Calculations on the gas-phase dissociation GaMe(OH)2⁺ → Ga(OH)2⁺ + CH3 with ωB97M-V//ωB97X-D3(BJ) (remark: not checked against measurements) yield a dissociation energy at 0 K of 1.00 eV. Calculations on interstitial N in a stack of orthorhombic Hf0.5Zr0.5O2 between W(001) electrodes (1.5 Å from the electrode's outer plane at interface 1, 7.5×10¹³ per cm²) with DFT-HSE06 (remark: one site in one model; not checked against measurements) yield a formation energy at the electrode's Fermi level (against N2 molecules) of -2.29 eV. With LAK + Boltzmann transport with a constant mean free path, we obtain for orthorhombic YTe3 (yttrium tritelluride) in Cmcm (relaxed using the r2SCAN functional, a the shortest axis and b the longest) (remark: the same calculation in r2SCAN missed its lab check; without dispersion, so weakly bound layers or chains may lie too far apart; so anisotropic that a polycrystal's value can lie far from the mean; numerically unsure, as it hardly conducts in one direction) an apparent carrier density from the size of the mean Hall coefficient at 295 K of 1.77 ×10²² cm⁻³. With r2SCAN with HSE06 band edges, we obtain for interstitial C in alpha-quartz GeO2 in P3121 (in the growth that favours it most, with chemical potentials relative to the elements of 0 eV for C) (remark: a lower state may be missing; an unsure finite-size correction; not checked against measurements) a formation energy with Fermi level at valence band top (charge +3) of -4.10 eV. With ωB97M(2) with measured sublimation enthalpies, we obtain for the reaction of 1 mol of MoF5 gas with 5/6 mol of B2H6 gas yielding 1 mol of solid Mo, 5/3 mol of BF3 gas and 5/2 mol of H2 gas (remark: the same calculation in ωB97M-V missed its lab check) a reaction enthalpy at 298 K of -5.99 eV. With r2SCAN+rVV10 on rescaled rev-vdW-DF2 geometries, we obtain for substitutional C at the Zr site 1.1 Å below the Si-terminated ZrSi2(021) surface (axes c < a < b, C relaxes off the site) (remark: the same calculation in rev-vdW-DF2 missed its lab check on pure metals; metastable, as a structure with a displaced host atom lies lower) a substitution energy (C taken from gaseous CH4 minus 2 H2, Zr returned to solid Zr) of 6.23 eV and a segregation energy (from the like site 4.6 Å deep, negative if this site is favored) of -0.63 eV. With DFT-HSE06, we obtain for a nickel-for-hafnium substitution in baddeleyite-type hafnium oxide (charge -1, spin 1/2, about C1 symmetry, nucleus: O with 3 Hf at 2.09 to 2.20 Å and 1 Ni at 2.16 Å, 2.16 Å from the atom with the most spin) (remark: the ground state is unsure) an isotropic ¹⁷O hyperfine coupling a of -45.1 MHz, an axial ¹⁷O hyperfine coupling b (A∥ = a + 2b) of -9.94 MHz, a quadrupole coupling eQVzz/h of ¹⁷O of -1.53 MHz, a field-gradient asymmetry η of 0.22, a net spin on the atom (in its Voronoi cell) of 0.056 electrons and a net s spin on the atom (in its PAW sphere) of 0.005 electrons. With optB88-vdW//rev-vdW-DF2, we obtain for SiHI3 adsorbate on the silicon-terminated (111) face of TiSi2 in the C54 structure (remark: the same calculation in rev-vdW-DF2 missed its lab check on binding energies; some starts fell apart, so it may be short-lived) a harmonic free energy of adsorption at 10 Pa (200 °C) of 0.59 eV, a harmonic free energy of adsorption at 10 Pa (300 °C) of 0.86 eV and a harmonic free energy of adsorption at 10 Pa (400 °C) of 1.12 eV.